Simulation summary

When Y on Hf's site next to interstitial H in monoclinic HfO2 (P21/c) (net spin 0 μB at charge 0 and 1 μB at charge -1) is calculated with HISS (remark: one charge is never the lowest (negative U); such values missed their lab check), the vertical photoionisation energy for electron release from charge state -1 is 1.36 eV.